According to HSE06-D3(BJ) on r²SCAN+rVV10 geometries, a parallel bilayer of WSi2N4 on MoSi2N4 midway between AbBcBbA BcCaCcB and AbBcBbA CaAbAaC stacking (sites lettered from the bottom, anions in capitals, strained to a common lattice) (remark: not checked against measurements; sensitive to the layer spacing, which this method didn't relax) has an energy relative to AbBcBbA BcCaCcB stacking of 17.47 meV per unit cell.

At the rev-vdW-DF2 level, a parallel bilayer of WSi2N4 midway between AbBcBbA BcCaCcB and AbBcBbA CaAbAaC stacking (sites lettered from the bottom, anions in capitals) (remark: not checked against measurements; sensitive to the choice of valence shells) shows an energy relative to AbBcBbA BcCaCcB stacking of 11.60 meV per unit cell and an interlayer spacing between the facing atomic planes of 3.082 Å.